Computed values

At the rev-vdW-DF2 level, rock-salt SrO [Fm-3m] shows an elastic Debye temperature of 440.9 K. In the lab, it shows a Debye temperature of 446 K (rock salt, calorimetric, from very high temperature heat capacity). According to HSE12, Sc<sub>2</sub>ZnO [R-3m] has an elastic Debye temperature of 530.8 K. According to DFT (PBEsol), WZrO<sub>4</sub> [I4<sub>1</sub>/amd] has an elastic Debye temperature of 502.3 K. At the DFT (PBEsol) level, AuLa<sub>2</sub>LiO<sub>2</sub>Te<sub>2</sub> [P-4m2] shows an elastic Debye temperature of 248.2 K. According to DFT (r2SCAN), Ga<sub>2</sub>CuTe<sub>4</sub> [I-42m] (started as I-42m) has an elastic Debye temperature of 184.3 K. At the DFT (r2SCAN) level, Co2TaAl [P4/mmm] shows an elastic Debye temperature of 444.2 K. According to PET-OMat-S+D3(BJ) (machine-learned potential), AuAgS [Ima2] (P1 order with 50% unlike pairs) has an elastic Debye temperature of 139.7 K. At the DFT (PBEsol) level, InCd<sub>2</sub>KS<sub>4</sub> [I-42m] shows an elastic Debye temperature of 159.7 K. At the HISS level, MnCrV<sub>2</sub> [P4/mmm] shows an elastic Debye temperature of 421.9 K. According to DFT (LDA), CsMg4SbAs2 [P4/mmm] has an elastic Debye temperature of 256.2 K. According to DFT (PBEsol), AlMoTi<sub>2</sub> [P4/mmm] has an elastic Debye temperature of 437.6 K. According to DFT (LDA), Pb<sub>2</sub>SrTe<sub>3</sub> [P-3m1] has an elastic Debye temperature of 190.8 K. At the DFT (r2SCAN) level, CoRu<sub>4</sub>Mo<sub>3</sub> [Cmm2] shows an elastic Debye temperature of 452.9 K. According to DFT (PBEsol), TaRu3 [I4/mmm] has an elastic Debye temperature of 438.8 K. According to PET-OMat-S (machine-learned potential), Zn<sub>2</sub>BaSi [P6<sub>3</sub>/mmc] has an elastic Debye temperature of 172.1 K. According to DFT (r2SCAN), Pd<sub>2</sub>TiZrSi<sub>2</sub> [P-4m2] has an elastic Debye temperature of 402.1 K. According to DFT (PBEsol), In<sub>2</sub>Ni<sub>2</sub>Na [C2/m] has an elastic Debye temperature of 231.2 K. At the optB88-vdW level, Pd2AuSn [P4/mmm] shows an elastic Debye temperature of 178.1 K. At the DFT (PBEsol) level, NbMn<sub>2</sub>NiO<sub>6</sub> [P1] shows an elastic Debye temperature of 481.3 K. At the DFT (PBEsol) level, Ni<sub>4</sub>ZrHf<sub>2</sub>Si<sub>4</sub> [Immm] shows an elastic Debye temperature of 511.3 K. According to HSE12s, AgCu<sub>2</sub>Pd [P4/mmm] has an elastic Debye temperature of 267.0 K. According to DFT (r2SCAN), CoCrTa<sub>2</sub> [P4/mmm] has an elastic Debye temperature of 326.6 K. At the hybrid DFT (HSE06) level, CoRuIrMgC [Pmmm] shows an elastic Debye temperature of 543.4 K. At the DFT (PBEsol) level, TiTaRh5Pt [Pmm2] shows an elastic Debye temperature of 467.6 K.